crystal & case & theory & remark & result \\
\hline
gas-phase oxidative addition Rh(C2H4)Cp + NH3 → RhH(C2H4)(NH2)Cp & - & ωB97X-D3(BJ) & - & reaction entropy ΔS$_{r}$ (298 K, 1 bar) -151.5 J/(mol K); ΔZPE_rxn 5.6 kJ mol⁻¹ \\
atomic H adsorbed on bare monoclinic WO$_{3}$(001) & coverage of 0.92 nm⁻² & HSE06-D3//r2SCAN+rVV10 & not checked against measurements; the program warned about an electronic state; the gap nearly closes, so it's sensitive to the cell and method & energy of adsorption, negative when adsorption is favorable -2.78 eV; E$_{ads}$ (vs. ½ H$_{2}$) -0.51 eV \\
fragmentation of an isolated Mo(CO)(NO) molecule into Mo(CO)⁻ and NO upon electron attachment & - & CCSD(T)//ωB97X-D3(BJ) & not checked against measurements; some of this molecule's thresholds have a large triples correction; a ground state's spin is unsure; spin-contaminated & thermochemical threshold E$_{th}$(0 K) 2.02 eV \\
HCOO adsorbed on the Mo (111) facet & - & RPBE//rev-vdW-DF2 & the same calculation in rev-vdW-DF2 missed its lab check & formation energy w.r.t. H$_{2}$O(g) + CH$_{4}$(g) + H$_{2}$(g) 0.62 eV \\
β-Si3N4(0001) with 6.0 NH2 and 6.0 NH per nm² & recoil ejection of Si(NH2) from the surface, kick along the outward normal to the group Si(NH2) as a whole, which has 3 Si-N bonds to the surface and whose Si lies 2.27 Å below the highest atom, 1.50 nm² cell at 0 K & HSE06 on r2SCAN geometries & not checked against measurements & E$_{removal}$ (neutral Si(NH$_{2}$) to infinite separation, unrelaxed) 12.89 eV \\
the gas-phase dissociation SiH3(Me-amd)⁻ → SiH3⁻ + Me-amd & Me-amd: N,N'-dimethylacetamidinato & ωB97M-V//ωB97X-D3(BJ) & not checked against measurements; the ion is at best metastable; a dipole-bound anion wouldn't show in this basis & dissociation energy at 0 K 1.75 eV \\
ZnCl$_{2}$ adsorbed on the Ir (111) facet & - & RPBE//rev-vdW-DF2 & the same calculation in rev-vdW-DF2 missed its lab check on binding energies & harmonic free energy of adsorption at 10 Pa and 200 °C 0.61 eV; harmonic free energy of adsorption at 10 Pa and 300 °C 0.85 eV; harmonic free energy of adsorption at 10 Pa and 400 °C 1.08 eV \\
the transition state of the gas-phase reaction Si(CH3)3(NHSi(CH3)3) + SiH(OSiH3)3 → SiH(CH3)3 + Si(CH3)3(NHSi(OSiH3)3) & singlet path; second reactant: a molecular model of a hydride; surface modeled: silica & ωB97X-D3(BJ) & - & r(Si–N) for the bond being broken 2.04 Å; Mayer bond order of the scissile silicon–nitrogen bond 0.58; r(Si–H) for the bond being broken 1.93 Å; Mayer bond order of the scissile silicon–hydrogen bond 0.25; Si···H separation in the nascent bond 1.64 Å; MBO(Si···H) for the bond being formed 0.60 \\
hydroxylated monoclinic ZrO2(-111), with 4.5 bridging OH per nm² & reaction [C4H9S]* + Ru(tmm)(CO)3 → [C4H9S]Ru(tmm)(CO)2* + CO (Ru(tmm)(CO)3 = tricarbonyl(trimethylenemethane)ruthenium) at a full inhibitor layer of butanethiol (bound by BuSH + OH* → C4H9S* + H2O; 3.0 per nm²), 1.33 nm² cell & optB88-vdW//r2SCAN+rVV10 & not checked against measurements & reaction energy before product desorption, relative to the separated reactants 0.05 eV; reaction energy from the separated reactants to the separated products 0.22 eV \\
wurtzite GaN alloyed with Sc at 33.3% of the cation sites & (0001) film, equibiaxial strain +2%, one SQS realization (Ga$_{32}$Sc$_{16}$N$_{48}$), single polarization domain & PBEsol & not checked against measurements & elastic stiffness coefficient c11 (Voigt notation) 257 GPa; elastic stiffness coefficient c12 (Voigt notation) 123 GPa; elastic stiffness coefficient c13 (Voigt notation) 113 GPa; elastic stiffness coefficient c33 (Voigt notation) 178 GPa; elastic stiffness coefficient c44 (Voigt notation) 82 GPa \\
H-terminated Si(100)-(2×1) (one H per dimer atom) & etch step (*Si)2(*SiH)Si(CH3) + HCl(g) → (*Si)2SiCl(CH3) + *SiH2 (HCl breaking the Si-Si dimer bond), computational cell spanning 1.18 nm² in the surface plane & rev-vdW-DF2//r2SCAN+rVV10 & not checked against measurements & pre-reaction adsorption energy (negative = favorable) -0.16 eV; product energy minus the sum of the isolated reactant energies -0.63 eV \\
bromine transfer from adsorbed SiBr$_{3}$I to the Si-terminated (10-11) surface of hexagonal MoSi$_{2}$ to form adsorbed SiBr$_{2}$I & - & harmonic transition-state theory on optB88-vdW//rev-vdW-DF2 & the same calculation in rev-vdW-DF2 missed its lab check on barriers; the surface itself rearranges & 200 °C forward rate constant, log10(k/s⁻¹) 7.7; 300 °C forward rate constant, log10(k/s⁻¹) 8.6; 400 °C forward rate constant, log10(k/s⁻¹) 9.3; log10 of the backward rate constant in site⁻¹ s⁻¹ at 300 °C and unit coverages -2.1; log10 γ at 300 °C, γ = reaction probability per gas-surface collision -2.7 \\
Cu2O(100) with 5.6 bridging OH per nm² (a model of copper's native oxide) & reaction O-H* + Mo(NMe2)4 → O-Mo(NMe2)3* + HNMe2 (Mo(NMe2)4 = tetrakis(dimethylamido)molybdenum), 1.43 nm² cell, gas at 10 Pa & transition-state theory on r2SCAN+rVV10 & this method missed its lab check on sticking probabilities & Arrhenius activation energy of the reaction from the adsorbed state at 250 °C 0.34 eV; log10 of the pre-exponential factor for the reaction from the adsorbed state in s⁻¹ at 250 °C 10.7; log10 of the forward rate constant from the adsorbed state (s⁻¹) at 250 °C 7.5; base-10 logarithm of the reverse rate coefficient in s⁻¹ at 250 °C 3.7; log10 of the reactive sticking coefficient at 250 °C -0.8 \\
Al$_{2}$O$_{3}$ on the cation-terminated (001) face of In$_{0.5}$Ga$_{0.5}$As & Al atom (bonded to 4 O at 1.78 to 2.12 Å; 1.7 Å from the defect's centre; 2.0 Å into the amorphous Al2O3 from the interface) at an O vacancy (charge 0; 3.3 Å into the amorphous Al2O3 from the interface) in a stack & PBEsol ΔSCF on HSE06 geometries & atoms' shifts narrowly missed their lab check; one small model of the interface; the alloy is an ordered stand-in; the frozen core made Al's shifts 12% off in test molecules & ΔE$_{B}$(Al 2p) relative to the same atom in the defect-free system -0.23 eV; initial-state contribution to the Al 2p core-level shift relative to the same atom without the defect 0.27 eV; final-state component of the Al 2p CLS vs. the same atom in the defect-free cell -0.50 eV \\
bare (0001) face of ruthenium & reaction [C2H3O2]* + HfCpCl3 → Cl* + [C2H3O2]Hf(C5H5)Cl2* (HfCpCl3 = trichloro(cyclopentadienyl)hafnium) at a full inhibitor layer of acetic acid (bound by AcOH → C2H3O2* + ½ H2; 7.6 per nm²), less one molecule per cell,, 1.57 nm² surface unit cell, gas-phase pressure of 10 Pa & transition-state theory on optB88-vdW//r2SCAN+rVV10 & not checked against measurements; with estimated vibrations & Arrhenius activation energy of the reaction from the adsorbed state at 250 °C 0.91 eV; log10 of the forward rate constant from the adsorbed state (s⁻¹) at 250 °C 3.0; base-10 logarithm of the reverse rate coefficient in s⁻¹ at 250 °C -3.4; log10 of the reactive sticking coefficient at 250 °C -10.4 \\
polar Pca2₁ phase of Hf$_{0.5}$Zr$_{0.5}$O$_{2}$ with 12.5 cat.% Y and 12.5 cat.% Ta & 0 GPa, Hf$_{12}$Zr$_{12}$Y$_{4}$Ta$_{4}$O$_{64}$ quasirandom supercell, single configuration & r2SCAN+rVV10 & - & density 8.193 g cm⁻³; effective polar optical phonon frequency 298 cm^-1 \\
SiO$_{2}$(101) surface (α-cristobalite) bearing 4.9 OH/nm² as single silanols & reaction O-GaMe2* → O-Ga(CH2)* + CH4 (hydrogen transfer between ligands; following O-H* + GaMe3 → O-GaMe2* + CH4; the grafted Ga is bonded to one O and one OH of the surface), cell cross-section 1.63 nm² parallel to the surface & HSE06-D3(BJ)//r2SCAN+rVV10 & not checked against measurements; a lower path may exist & ΔE‡ 3.77 eV \\
Ga$_{2}$O$_{3}$ in the amorphous phase & O atom (bonded to 3 Ga at 1.85 to 1.90 Å) (the higher in coupling of 2 such), quenched structure 3, no defects & HSE06 on r2SCAN geometries & such values missed their lab check; a learned potential made the glass & ¹⁷O QCC (C_Q) 5.35 MHz \\
aluminum at the coincidence-lattice interface between the (110) face of Mo and the (001) face of TiN & Γ = 1/0.84 atoms/nm², 12:10 interface supercell, twisted by 26.2°, TiN lattice strained -1.9% and -4.1% & RPBE & the same calculation in r2SCAN missed its lab check; an idealized interface, with no sites tried inside the TiN; the fracture surfaces are metastable & change in ideal work of separation per segregant atom, Rice-Wang thermodynamic model, segregant on the Mo fracture surface (negative if embrittling) -0.90 eV \\
amorphous In-Ga-Zn-O (In:Ga:Zn = 1:1:4) & Zn atom (bonded to 4 O; 3.43 Å from the defect) at an O vacancy holding one H (charge +1; as H on metal; the missing O was bonded to 1 Ga and 2 Zn; nearest metals Ga at 1.7 Å, Zn at 1.9 Å, Zn at 2.9 Å, Ga at 3.4 Å and Zn at 3.4 Å) & HSE06 on r2SCAN geometries & such values missed their lab check; a learned potential made the glass; the sign means little, as η is near 1 & zinc-67 quadrupolar coupling C_Q 23.6 MHz \\
adsorbate-free Cu (111) facet & surface Cu atom (bonded to 9 Cu, and to In of the adsorbate; level with the adsorbate-free surface's top heavy atom; one of 3 alike) beside reacted (3-dimethylaminopropyl)dimethylindium (split into C6H15InN (on Cu) and CH3 (on Cu)), surface coverage 1.14 nm⁻² & r2SCAN ΔSCF on r2SCAN+rVV10 geometries & its lab check passed, but had no case like this; other products may be lower & Cu 2p3/2 binding energy (referenced to the Fermi level, calibrated to one measured line) 932.73 eV; Cu 2p3/2 binding energy shift relative to the substrate peak -0.08 eV; initial-state contribution to the Cu 2p3/2 core-level shift relative to the substrate peak -0.06 eV; final-state component of the Cu 2p3/2 CLS (referenced to the substrate line) -0.02 eV \\
gaseous CH2I2⁺ & doublet, rearranged, cation of: diiodomethane & ωB97X-D3(BJ) & - & q$_{Hirshfeld}$(C) -0.06 e; Hirshfeld charge on each H atom 0.10 e; Hirshfeld charge on each I atom 0.43 e; C Hirshfeld spin population 0.02; Hirshfeld spin density on each hydrogen atom 0.00; Hirshfeld spin density on each iodine atom 0.49 \\
hydrogen–zinc neutral-atom pair in isolation & lowest potential curve found, separated-atom asymptote set to zero & scalar-relativistic ωB97M-V & not checked against measurements & potential energy of interaction with the atoms 0.6 Å apart 36.31 eV; potential energy of interaction with the atoms 0.7 Å apart 21.55 eV; potential energy of interaction with the atoms 0.8 Å apart 12.77 eV; potential energy of interaction with the atoms 0.9 Å apart 7.326 eV; potential energy of interaction with the atoms 1 Å apart 3.894 eV; potential energy of interaction with the atoms 1.1 Å apart 1.745 eV \\
substitutional defect P_Sn in an unsupported 1T-SnS$_{2}$ sheet one monolayer thick & - & HSE06 & - & ground-state charge for electron chemical potential at midgap 1 e; q$_{max}$ (stable charge states) 1 e; most negative stable charge state -1 e \\
fourth transition state in the aqueous cleavage of the Si-O bond of SiF3-OSi(OH)3 (a cluster model of SiO2) by water (helped by H2SO4) & 3 further explicit waters, etchant at 1 mol/L, its parts already together, associative path; at this point: Si-O breaks & ωB97M-V/SMD//B3LYP-D4 & the vibrations don't confirm a saddle & WBI of the Si–O bond to the leaving group 0.07; IAO-derived charge of the silicon center 2.12 e; IAO partial charge of the leaving oxygen atom -0.90 e \\
OSG network (SiCOH) of composition Si$_{30}$C$_{10}$O$_{55}$H$_{30}$ with a third as many CH3 groups as silicon atoms & one CH4 molecule, closest guest–host pair H···H at 2.01 Å, in one cell's bottleneck centred 1.27 Å from the nearest atom of the glass without the guest & rev-vdW-DF2 on r2SCAN+rVV10 geometries & not checked against measurements; the glass is a bond-switching model & permeation barrier (highest point on the lowest-barrier path through the glass, relative to the free gas) 0.47 eV; migration barrier from the lowest-energy site to the highest saddle point on the most favorable path through the glass 0.72 eV \\
electron-attachment-induced ligand dissociation of gaseous GaBr$_{3}$(py) into GaBr$_{3}$⁻ and py & py: pyridine & ωB97M-V//ωB97X-D3(BJ) & not checked against measurements & thermochemical threshold E$_{th}$(0 K) -0.63 eV \\
indium zinc oxide (amorphous, 5 In per 1 Zn) & In atom (neighbours O at 2.03, 2.08, 2.13, 2.19 and 2.29 Å; nearest metal In at 3.03 Å; 4.98 Å from the defect) at an O vacancy holding one H (charge 0; as H on metal; the missing O was bonded to 3 In and 1 Zn; nearest metals Zn at 2.1 Å, In at 2.1 Å, In at 2.2 Å, In at 2.4 Å and In at 3.4 Å) & LAK on r2SCAN geometries & not checked against measurements; a learned potential made the glass; it may ionize in a larger cell; the isotropic part lacks core polarization; this form is never the stable one in HSE06 & A$_{iso}$(¹¹⁵In) 5.7 MHz; ¹¹⁵In hyperfine coupling tensor principal component (smallest in magnitude) 1.7 MHz; principal hyperfine parameter A$_{ii}$ of ¹¹⁵In (second largest in magnitude) 2.1 MHz; principal hyperfine parameter A$_{ii}$ of ¹¹⁵In (largest in magnitude) 13.2 MHz \\
amorphous In-Zn oxide (In:Zn = 1:2) & Zn atom (bonded to 4 O; 2.79 Å from the defect) at interstitial H (charge +1; as a hydroxyl; nearest metals Zn at 2.5 Å, Zn at 2.6 Å, In at 2.6 Å, In at 2.6 Å and Zn at 2.8 Å) & r2SCAN & not checked against measurements; a learned potential made the glass; without the cell's charged background, about 0.2 eV higher per unit of positive charge; with the core hole its sign may differ & ΔE$_{B}$(Zn 1s, initial state) with respect to the pristine-film Zn average 0.01 eV; initial-state Zn 1s core-level binding energy shift relative to the same atom in the defect-free structure 0.04 eV \\
*Al(C$_{2}$H$_{5}$)F → *Al(C$_{2}$H$_{5}$) + *F on the Al/Rh-terminated RhAl(110) facet & - & r2SCAN+rVV10//rev-vdW-DF2 & the same calculation in rev-vdW-DF2 missed its lab check & reaction barrier measured from the adsorbed reactant 0.90 eV \\
transition state of the gas-phase abstraction WH2Cp2 + CH3 → WHCp2 + CH4 & along the doublet reaction coordinate & ωB97X-D3(BJ) & - & r(W–H) for the bond being broken 1.74 Å; Mayer bond order of the scissile tungsten–hydrogen bond 0.78; C···H separation in the nascent bond 1.90 Å; MBO(C···H) for the bond being formed 0.12 \\
reaction CH3OH* → CH3* + OH* on Rh(111) precovered with 1.9 acac per nm² & 1.57 nm² cell, acac: acetylacetonate & r2SCAN+rVV10//rev-vdW-DF2 & the same calculation in rev-vdW-DF2 missed its lab check on clean surfaces' barriers; the slab's lower magnetic state isn't used & reaction barrier measured from the adsorbed reactant 1.93 eV; reverse activation barrier from the separately adsorbed products 2.06 eV; E$_{TS}$ relative to the gas-phase reactant 0.79 eV \\